{"formula": "orthorhombic Ge2 Ni1 Y1(131) surface", "sg": "Cmcm", "xc": "RPBE", "adsorption energy of atomic hydrogen at the GGA-RPBE level [eV]": 0.02}
{"formula": "rhombohedral Ca3 Ge1 Te4", "sg": "R3m", "xc": "r²SCAN+rVV10", "heat of formation [eV per atom]": -1.44}
{"formula": "trigonal C3 Cs1 Se6 Ta6", "sg": "P3̄1m", "xc": "r²SCAN", "bulk modulus B0 [GPa]": 52}
{"formula": "orthorhombic Ir1 Pb2 Sr1", "sg": "Cmcm", "xc": "rev-vdW-DF2", "volume per atom [A^3/atom]": 25.9}
{"formula": "monoclinic Au1 Bi2 Pt2 Te4", "sg": "C2/m", "xc": "r²SCAN+D4", "theoretical density [g/cc]": 10.65, "energy relative to competing phases [meV per atom]": 44, "density of states at the Fermi energy [per eV per atom]": 0.41}
{"formula": "monoclinic Ag1 C4 Hf6 S4", "sg": "P2/m", "xc": "r²SCAN", "volume per atom [A^3/atom]": 16.1}
{"formula": "tetragonal Ba1 Ru1 Sn1 Tc2 Zr4", "sg": "P4/nmm", "xc": "r²SCAN", "magnetization M [μB per atom]": 0.00}
{"formula": "orthorhombic Si9 V4", "sg": "C222", "xc": "r²SCAN", "remark": "the magnetic order is undecided", "magnetization M [μB per atom]": 0.05}
{"formula": "monoclinic Sc1 Te3", "sg": "P2₁/m", "xc": "vdW-DF-cx", "volume per atom [A^3/atom]": 28.4}
{"formula": "NiGa2Se4", "sg": "P-3m1", "xc": "r²SCAN+rVV10", "maximum local magnetic moment [Bohr magnetons]": 1.32, "μ0M [T]": 0.00, "magnetic energy difference ΔE = E_other − EFM (lowest-energy other order) [meV per magnetic atom]": -61}
{"formula": "cubic Cu4 Mg1 Zr1", "sg": "F4̄3m", "xc": "LDA", "shear modulus G [GPa]": 65, "elastic modulus [GPa]": 171}
{"formula": "monoclinic In16 Pb1 S16 Se7(100) surface", "sg": "C2", "xc": "r²SCAN", "surface energy [J/m²]": 0.34}